Compound & Space group & Theory & Remark & E_mix (ref. Mg2Sc2Ni and In2Sc2Ni, both I4/mmm) [meV atom⁻¹] \\
\hline
Ni2Sc4InMg3 & Amm2 & HSE12s & doubtful: the cell and its end members may not have kept one structure & -59.15 \\